Computed values

When a Si dangling bond (backed by three Si, a centre of the Pb family) near the interface of SiO2/Si(110) (0.9 Å into the Si from interface 1, total charge 0, reaction: Si• + NH3 → Si-NH2 + H) is calculated with r2SCAN+rVV10 (remark: one path at one site in one model; the released atom ends up bonded, not free; an end point may not be fully relaxed; the path dips below its start; not checked against measurements), the energy change of the reaction (products minus reactants) is 0.23 eV.